Simulation summary

AlAsS4 [I-4] by rev-vdW-DF2 → formation energy -0.5 eV/atom
Na3SBr [Pm-3m] by r2SCAN → formation energy -1.4 eV/atom
La4Pt2Au [Fdd2] by r2SCAN → formation energy -1.0 eV/atom
Na5CuPoO2 [P4/mmm] by r2SCAN → formation energy -1.2 eV/atom
Er5Sc11O24 [P-1], no spin by r2SCAN → formation energy -3.9 eV/atom
copper(II) sulfide (CuS) [P-6m2] by r²SCAN+rVV10 → formation energy -0.3 eV/atom; vs observed: CuS (covellite, P63/mmc): formation enthalpy -53.1 kJ/mol (298.15 K)
NaMg(CO3)F [P-6] by r2SCAN → formation energy -2.4 eV/atom
K2NiP2 [Cmcm] by r2SCAN → formation energy -0.6 eV/atom